Computed values

compound; symmetry; case; functional; remark; ionization potential (IP) [eV]; lab value
H₄CdZnO₄; P2/m; nanosheet, 2L; LDA; -; 4.2; -
ordered Cd₀.₇₅Zn₀.₂₅Se (112̄0); P3m1; 4.2 Å slab; LDA; -; 6.1; -
2H-MoTe₂; P6₃/mmc; nanosheet, layer number N = 1; LDA; -; 5.1; MoTe2 (P63/mmc): ionisation energy = 4.9 eV ((0001) face, photoemission)
ScTlSe₂ (112̄0); R3̄m; 3.9 Å slab; PBEsol; -; 5.6; -
α-PbF₂ (001); -; 3.8 Å slab; LDA; -; 6.6; -
ordered W₀.₅Mo₀.₅O₃; Amm2; nanosheet, layer number N = 1; SCAN; doubtful; 8.3; -
CuPt-ordered Ga2PAs; R3m; (11-20) surface, 5.9 Å film; PBE; -; 5.2; -
Li₃PSe₄ (100); I4̄2m; 8.9 Å slab; PBE; -; 5.4; -
fluorite CdF₂ (110); Fm3̄m; 11.2 Å slab; HSE06@PBE; -; 9.0; CdF2 (Fm-3m): ionisation energy = 11.7 eV (photoemission threshold, UPS)
ilmenite CdSnO₃ (0001); R3̄; 10.0 Å slab; PBE; -; 6.4; -
AlCl₃; C2/m; nanosheet, 4L; r2SCAN+rVV10; -; 8.1; -
ordered AlP₀.₅As₀.₅ (112̄0); R3m; 13.8 Å slab; HSE06@PBE; -; 5.9; -